Simulation summary

Crystal, Symmetry, Case, Method, Remark, Result
alpha-Al2O3, R-3c, "Cl on O's site next to Ge on Al's site, in its lowest form at each charge", DFT-HSE06, not checked against measurements, "defect relaxation volume for q = 0 22.0 Å³; formation energy sensitivity to equibiaxial tensile strain in the (001) plane for the defect with charge 0, ∂E_form/∂ε -637 meV/%; strain derivative of the defect formation energy for uniaxial stress along [100] (tensile strain positive), charge state 0, minimum over defect orientations -246 meV/%; strain derivative of the defect formation energy for uniaxial stress along [100] (tensile strain positive), charge state 0, maximum over defect orientations -192 meV/%"
rhombohedral LaAlO₃, R3̄c, "pair made of the H interstitial and a Hf atom occupying an Al lattice site, ground-state structure at each charge state q", DD-r2SCAN, "rough, as the host's stress is far from linear; not checked against measurements", "trace of the relaxation volume tensor for q = +1, E_F at the VBM 19.8 Å³; relaxation volume for q = +1, E_F at the CBM 18.5 Å³"
zinc-blende SiGe, -, "W atom occupying a Si lattice site, ordered alloy, ground-state structure in each charge state", DFT-r2SCAN, not checked against measurements, "defect relaxation volume for q = 0 7.2 Å³; formation energy sensitivity to equibiaxial tensile strain in the (001) plane for the defect with charge 0, ∂E_form/∂ε -49 meV/%; strain derivative of the defect formation energy under uniaxial tension along [110], charge state 0 -24 meV/%"
BN, F-43m, "interstitial Co, in the lowest form on its migration path", DFT-HSE06, a rival form or path lies close; not checked against measurements, "trace of the relaxation volume tensor for q = +1, E_F at the VBM 13.8 Å³; relaxation volume for q = +1, E_F at the CBM 14.4 Å³"